| Crystal | Symmetry | Theory | ΔH_f [eV per atom] |
|---|---|---|---|
| NaZrNTe | P4/nmm | HSEsol | -1.33 |